We ran r²SCAN, from the optical spectrum on Cu3NiS5Si (P1, #1) (wavelength: 555, thickness: 200) and found that its plasma energy of the free electrons is 0.95 eV.
We ran r²SCAN+rVV10 on Nb2O3F3 (Cm) and found that its energy of formation is -3.0 eV per atom.
We ran Meep, on r²SCAN on B2Ir2Nb (Imm2, #44) and found that its contrast of the mask's dense lines is 96.2 % and its mask's difference in best focus between two pitches is 5.2 nm.
When AlGe2LaO9Sr2 (Cmcm, #63) is calculated with AMSET (on r²SCAN's bands), the mobility of electrons in the photodiode is 32.6 cm²/(V s) and the mobility of holes in the photodiode is 2.7 cm²/(V s).
We ran PET-MAD, in a cluster expansion on structures that the potential relaxed and DFT didn't on ReTa2W (Fm-3m, #225) (pair: Re W) and found that its share of antisites at 1000 K by a learned potential's cluster expansion is 50 % and its ordering energy by a learned potential's cluster expansion is -4 meV per atom.
When IrNi2Sn4 (R-3m, #166) is calculated with r2SCAN meta-GGA, the bulk modulus is 118 GPa.
When the (110) NbO4Sr2 surface (I4/mmm, #139) is calculated with DFT (PBEsol), the work function is 3.3 eV.
We ran r2SCAN meta-GGA on As10Co9Cs5Cu (I-4, #82) and found that its energy of formation is -0.4 eV per atom.
When the (210) Ca6CuNSn2 surface (Fm-3m, #225) is calculated with r2SCAN meta-GGA, the surface energy is 0.7 J/m².
We ran the Boltzmann equation for a metal (r²SCAN, scaled by Ziman's formula, with PBEsol's spin-orbit correction) on SbSc2Te (R-3m, #166) (spin-orbit: if heavy) and found that its phonon-limited resistivity at 77 K by Ziman's formula in r2SCAN, with any correction for spin-orbit coupling is 3.74 μΩ cm.
When Ca3AsSe (P3m1) (spin-orbit: if heavy) is calculated with r2SCAN meta-GGA, the resistivity at 300 K of a square wire 8 nm wide in r2SCAN, with any correction for spin-orbit coupling is 140.4 μΩ cm.
We ran r2SCAN meta-GGA on BiMgS4Si (P4/nnc, #126) and found that its theoretical band gap is 2.5 eV.
When MoRe4Si3 (I4/mcm, #140) is calculated with DFT (PBEsol), the net moment is 0.0 μB per atom.
When InNb3TiZr (P4mm, #99) is calculated with r²SCAN with the coupling to phonons, the Sommerfeld coefficient γ in r2SCAN is 32.96 mJ/(mol K²).
We ran r²SCAN, of the electrons alone, at long wavelengths on tetragonal perovskite O3RbTa and found that its birefringence is 0.117 and its refractive index is 2.189.
When KSbSn (R3m, #160) (temperature: 300) is calculated with r2SCAN meta-GGA, the lattice thermal conductivity in its best direction at 300 K by the Boltzmann equation in r2SCAN is 3.07 W/(m K), the mean lattice thermal conductivity with one isotope of each element at 300 K by the Boltzmann equation in r2SCAN is 2.57 W/(m K), the share of the heat-carrying phonons' scattering that is by four-phonon collisions at 300 K by the Boltzmann equation in r2SCAN is 13.9 %, the free path beyond which half of the heat is carried at 300 K by the Boltzmann equation in r2SCAN is 29.2 nm, the lattice thermal conductivity along a at 300 K by the Boltzmann equation in r2SCAN is 3.07 W/(m K) and the lattice thermal conductivity along b at 300 K by the Boltzmann equation in r2SCAN is 3.07 W/(m K).
When Ca3LaSi8 (P-3m1, #164) is calculated with r2SCAN meta-GGA, the net moment is 0.0 μB per atom.
When Rb8AuIn11 (R-3c) is calculated with Boltzmann equation in r²SCAN, the mean width of the phonons, as a share of their frequency, at 300 K by the Boltzmann equation in r2SCAN is 22.00 %.
When CuN3Si2 (Imm2, #44) is calculated with HSE06 hybrid DFT, the energy of formation is -0.8 eV per atom.
We ran r2SCAN meta-GGA on Ag2MgGeTe4 (I-42m) and found that its volume is 32 Å³ per atom.
We ran r2SCAN meta-GGA on orthorhombic O4SnW and found that its net moment is 0.0 μB per atom.
We ran r²SCAN's bands fitted to HSE06's (with spin-orbit coupling) on BePo (P63mc) (temperature: 900, bands: hse06, carriers: electrons, doping: 19) and found that its band gap of the bands used, in HSE06 with spin-orbit coupling is 1.52 eV.
When Mo4Sb6Te17 (P312, #149) is calculated with r²SCAN+rVV10, the net moment is 0.0 μB per atom.
When FeRuP8 (P-1) is calculated with r2SCAN meta-GGA, the shear modulus is 95 GPa and the Young's modulus is 232 GPa.